| Crystal | Symmetry | System | Theory | Remark | Defect formation energy [eV] |
|---|---|---|---|---|---|
| GaAl6P3As4 | Imm2, No. 44 | neutral Al vacancy (site 1 of 6), 28-site supercell, all Δμ = 0 relative to the elemental phases | MS1 | doubtful: it includes the strain energy of another functional's geometry | 4.50 |
| Mo12Ir2PtAl | Pmm2 | neutral Ir-on-Mo antisite (next to 4 Ir and 10 Mo), 32-atom cell, from the pure elements | GGA-PBEsol | - | -0.26 |
| CsZn4As3 | P4/mmm, No. 123 | neutral As vacancy (8-fold site), 32-site supercell, all Δμ = 0 relative to the elemental phases | MACE-MPA-0 (machine-learned potential) | - | 1.34 |
| Ca2Cu4GaSi3 | P-4m2, No. 115 | neutral Si vacancy (4-fold site), 30-site supercell, all Δμ = 0 relative to the elemental phases | PET-OMAD-S (machine-learned potential) | - | 1.71 |